Simulation summary

wurtzite gallium(III) arsenide (P63mc) | DFT-PBEsol | bulk modulus: 69 GPa [experiment: GaAs (F-43m): bulk modulus = 75.5 GPa]
NaLiHg (P-6m2), using the NaAuHg cell parameters | SevenNet-0 (machine-learned potential) | bulk modulus: 16 GPa